Simulation summary

PBEsol gives ordered W₀.₅Mo₀.₅Si₂ (I4₁/amd) a volume of 13.4 Å³/atom.